DFT results

compound; method; remark; Rh d-band center relative to EF, topmost layer [eV]
oxygen adsorbed on Rh(111) at a coverage of 0.25 monolayer; PBEsol; the added element's arrangement is assumed; -1.96